Computed values

VTiSi4(1 1 0) slab (No. 22), film thickness 4.0 Å; DFT-PBEsol; surface energy γ 2.1 J m-2
Zn2SrBaO2S2(0 1 0) slab (No. 38), film thickness 5.8 Å; DFT-r2SCAN; surface energy γ 0.8 J m-2